Computed values

When an Ir3NiSc4(116) slab in I4/mmm is calculated with r²SCAN, the WF is 3.77 eV.
We ran r²SCAN+rVV10 on a Bi2Y2O(20-1) slab in C2/m and found that its WF is 4.88 eV.
When a Hf2Si(211) slab in I4/mcm is calculated with DFT-LDA, the WF is 4.39 eV.
We ran GGA-PBEsol on an ε-Ti2N(111) slab in P42/mnm and found that its WF is 4.17 eV.
When a Ni3Mg2Si Laves phase(0001) slab (no spin) is calculated with r²SCAN+rVV10, the WF is 3.78 eV.
When the (210) surface of HfWSi in Pnma is calculated with r²SCAN, the WF is 4.49 eV.
When an In3Os(111) slab in P42/mnm is calculated with r²SCAN+rVV10, the WF is 4.18 eV.
When a GaCuHf(11-24) slab in P63/mmc is calculated with r²SCAN, the WF is 4.08 eV.
We ran r²SCAN on a NiRe2Ti3(103) slab in P4/mmm (no spin) and found that its WF is 4.54 eV.
We ran GGA-PBEsol on a SnHf2N MAX phase(10-11) slab in P63/mmc and found that its WF is 3.78 eV.
When an Ir3Si2(10-13) slab in P-3m1 is calculated with DFT-LDA, the WF is 5.31 eV.
When the (110) surface of Ta2Ni5 in Ibam (no spin) is calculated with r²SCAN, the WF is 4.62 eV.
We ran r²SCAN on a Ta3O8(201) slab in Pmc21 and found that its WF is 7.38 eV.
We ran r²SCAN on an ordered Ta0.5Nb0.5(110) slab in Pm-3m and found that its WF is 4.69 eV.
When an antiperovskite InLa3O(110) slab in Pm-3m is calculated with r²SCAN, the WF is 2.70 eV.
When an A15 IrCr3(210) slab is calculated with r²SCAN, the WF is 4.29 eV.
We ran r²SCAN on an In2Ir3Zr2(0001) slab in R-3m and found that its WF is 4.38 eV.
We ran r²SCAN on a SnRh2Y(112) slab in I4/mmm and found that its WF is 3.70 eV.
We ran r²SCAN on an Au7CaSr12(11-20) slab in R-3 and found that its WF is 2.57 eV.
When a Ti5HfC3(11-1) slab in C2/m is calculated with r²SCAN, the WF is 4.48 eV.
When an Al3Hf4(11-21) slab in P6/mmm is calculated with r²SCAN, the WF is 3.97 eV.
We ran r²SCAN on a Ta2MgN3(11-20) slab in P63/mcm and found that its WF is 3.46 eV.
When the (010) surface of Hf6Zr3N in Cmc21 is calculated with r²SCAN+rVV10, the WF is 3.78 eV.
We ran r²SCAN+rVV10 on the (201) surface of In3Te2Se2 in C2/m and found that its WF is 4.45 eV.